At the derived from AMSET without the carriers' screening of phonons (r2SCAN's bands fitted to HSE06's, with spin-orbit coupling), and from the phonons' Boltzmann equation (r2SCAN) level, tetragonal Cu2MgGeTe4 (space group I-42m, no. 121) (temperature: 300) shows a peak figure of merit with electrons at 600 K for the lattice scaled from 300 K of 0.38.
According to Eliashberg theory (on r2SCAN's linear response, with PBEsol's spin-orbit correction), tetragonal Nb6IrSi (space group P-4m2, no. 115) (spin-orbit: if heavy) has a coherence length without defects in r2SCAN, with any correction for spin-orbit coupling of 35 nm, a spread of the superconducting gap over the Fermi surface in r2SCAN, with any correction for spin-orbit coupling of 34 % and a product of λ and the phonons' mean square energy in r2SCAN, with any correction for spin-orbit coupling of 313 meV².